Calculated properties

Crystal, Case, Theory, Remark, Result
amorphous Al2O3 with 7.2 OH/nm², "reaction O-H* + Zr(NMe2)4 → O-Zr(NMe2)3* + HNMe2 (Zr(NMe2)4 = tetrakis(dimethylamido)zirconium), slab cell with a surface area of 1.11 nm²", r²SCAN+rVV10, this method missed its lab check on barriers; crowded by its periodic images; one patch of a glass that a learned potential made; the slab has a lower form, transition-state energy (relative to the separated reactants) -2.04 eV
amorphous HfO2 with 6.7 OH/nm², "reaction O-H* + HfI4 → O-HfI3* + HI at a full inhibitor layer of bis(dimethylamino)dimethylsilane (bound by SiMe2(NMe2)2 + H* → SiC4H12N* + C2H7N; 1.7 per nm²), slab cell with a surface area of 1.19 nm²", r²SCAN+rVV10, not checked against measurements; an unconfirmed saddle; one patch of a glass that a learned potential made; other bonds change too, "transition-state energy (relative to the separated reactants) -1.01 eV; shift of the transition-state energy by the inhibitor (inhibited less uninhibited surface, each at its best site) 1.13 eV"
amorphous SiO2 with 4.1 OH/nm², "reaction [C2H3O2]* + HfCl4 → Cl* + [C2H3O2]HfCl3 at a full inhibitor layer of acetic acid (bound by AcOH + OH* → C2H3O2* + H2O; 3.4 per nm²), less one molecule per cell,, slab cell with a surface area of 1.45 nm²", ωB97M-V//r²SCAN+rVV10, not checked against measurements; one patch of a glass that a learned potential made; the slab has a lower form, transition-state energy (relative to the separated reactants) 0.05 eV; activation barrier (from the adsorbed state) 1.40 eV; reaction energy (from the separated reactants to the adsorbed products) -0.92 eV; reaction energy (from the separated reactants to the separated products) 0.09 eV
amorphous Si3N4 with 4.3 NH2 and 4.3 NH per nm², "reaction N-H* + Mo(MeCp)(CO)2(NO) → N-Mo(CO)2(NO)* + MeCpH (Mo(MeCp)(CO)2(NO) = dicarbonyl(methylcyclopentadienyl)(nitrosyl)molybdenum) at a full inhibitor layer of acetic acid (bound by AcOH + NH2* → C2H3O2* + NH3; 4.3 per nm²), 1.16 nm² cell", HSE06-D3(BJ)//r²SCAN+rVV10, not checked against measurements; its edge-sharing tetrahedra may be unusually reactive; one patch of a glass that a learned potential made; the slab has a lower form, "transition-state energy (relative to the separated reactants) 2.10 eV; activation barrier (from the adsorbed state) 2.98 eV; shift of the transition-state energy by the inhibitor (inhibited less uninhibited surface, each at its best site) 1.62 eV; reaction energy (from the separated reactants to the adsorbed products) 0.46 eV; reaction energy (from the separated reactants to the separated products) 1.21 eV"